DFT results

| compound | space group | case | method | remark | result | observed |
|---|---|---|---|---|---|---|
| Pt$_5$Ni$_4$ | - | (001) thin film, about 8 Å thick ({210} on the underlying cubic axes), with Au for the outermost Ni | LDA | - | electron work function 5.1 eV | - |
| hexagonal diamond Si | P63/mmc | Ag substituting for Si, 1 in 48 | HSE06 | doubtful | calculated largest energy gap near the Fermi level 0.251 eV; total spin moment per cell 1 Bohr magnetons | undoped Si (4H, P63/mmc): optical gap 1.2 eV (single crystal) |
| Hf5TaFe4 | P4/mmm | - | PET-OMat-S (machine-learned potential) | - | volume per atom 16 Å3/atom | - |
| BaAg2F8 | I422 | neutral O interstitial, 33-atom cell, from the pure elements | SevenNet-0 (machine-learned potential) | doubtful: it relaxed to a cell whose proportions differ from the given one's by over 8% | energy of formation 1.7 eV | - |
| La2PdSi3 | Fmmm | neutral Si-on-Pd antisite, 24-atom cell, from the pure elements | PBEsol | - | energy of formation 1.0 eV | - |
| ScHf$_2$N$_3$ | P$\bar{3}$m1, No. 164 | Hf-site Bi, 1 in 8 | PBEsol | - | electronic DOS in a window of about ±0.4 eV centered on the Fermi energy 0.250 states/eV per atom | - |
| Zr2N2Te | P-3m1 | neutral Te vacancy, 30-atom cell | LDA | - | electronic DOS in a window of about ±0.4 eV centered on the Fermi energy 0.211 states/eV per atom | - |
| TaNbMo$_2$ | P4/mmm, No. 123 | - | PBEsol | - | heat of formation -0.2 eV per atom | - |
| In$_2$Ga$_2$S$_3$Se | R3m, No. 160 | neutral O interstitial, 32-atom cell, from the pure elements | r²SCAN+D3(BJ) | - | energy of formation -0.1 eV | - |
| Li$_2$CdGe | Fm$\bar{3}$m, No. 225 | neutral vacancy on the Cd sublattice, 32-atom cell | r²SCAN | - | electronic DOS in a window of about ±0.4 eV centered on the Fermi energy 0.301 states/eV per atom | - |
| In$_3$GaP$_3$Sb(010) | Amm2, No. 38 | 16.7 Å film | PBEsol | - | VBM depth below vacuum 4.6 eV | - |
| Sb$_2$STe$_2$ | - | neutral vacancy on the S sublattice (6-fold site) in a sheet, 40-atom cell | r²SCAN | doubtful: the cells may differ in a second way, such as a distortion that only some of them made, so their differences needn't come from the stated change | calculated largest energy gap near the Fermi level 0.922 eV; calculated energy gap between occupied and unoccupied states 0.922 eV | - |
| RhPS | P2$_1$3, No. 198 | - | PBEsol | - | heat of formation -0.8 eV per atom | - |
| InAl$_4$P$_4$As | Imm2, No. 44 | neutral vacancy on the Al sublattice (site 2 of 4), 30-atom cell, from the pure elements | PBEsol | doubtful | energy of formation 4.3 eV | - |
| WMo2S3Se3 | P3m1 | neutral Mo vacancy (next to 3 S and 3 Se), 36-atom cell, from the pure elements | r²SCAN+D3(BJ) | - | energy of formation 6.1 eV | - |
| NiSe | P-3m1 | neutral Se vacancy, 36-atom cell | LDA | - | electronic DOS in a window of about ±0.4 eV centered on the Fermi energy 0.851 states/eV per atom | - |
| Nb10PtAu | P-1 | - | SevenNet-0 (machine-learned potential) | - | Hill-averaged shear modulus G$_H$ 13.54 GPa; Young's modulus (Voigt–Reuss–Hill average) 39.63 GPa; highest phonon frequency at q = 0 for the cell used in the calculation 172.6 cm-1; mixing energy relative to Nb$_5$Pt and Nb$_5$Au in the C2/m structure 2.487 meV atom⁻¹; polycrystalline Poisson's ratio ν (Hill average) 0.464; aggregate compressional wave velocity V$_P$ 4.447 km s⁻¹ | - |
| ScZrSnC | P$\bar{6}$m2, No. 187 | neutral Sn self-interstitial, 32-atom cell | AM05 | - | electronic DOS in a window of about ±0.4 eV centered on the Fermi energy 0.357 states/eV per atom | - |
| SrMgAu5 | I-4m2 | - | rev-vdW-DF2 | - | calculated band gap 0.0 eV | - |
| Ga$_4$Al$_4$N$_5$As$_3$ | Cm, No. 8 | - | vdW-DF-cx | - | electronic DOS in a window of about ±0.4 eV centered on the Fermi energy 0.071 states/eV per atom | - |
| CaPtAl(100) | Pnma, No. 62 | 10.6 Å film | r²SCAN | - | specific surface energy 1.3 J m-2 | - |
| InGaAl3P5 | Cm | neutral Ga interstitial, 30-atom cell, from the pure elements | PET-OMat-S (machine-learned potential) | - | energy of formation 2.6 eV | - |
| Y2Cu3InGa4 | C222 | - | r²SCAN+SOC | - | electronic DOS in a window of about ±0.4 eV centered on the Fermi energy 0.338 states/eV per atom | - |
| Pt$_3$Ag$_2$ | P1, No. 1 | neutral vacancy on the Pt sublattice (site 2 of 6), 30-atom cell | MS-B86bl | - | electronic DOS in a window of about ±0.4 eV centered on the Fermi energy 0.858 states/eV per atom | - |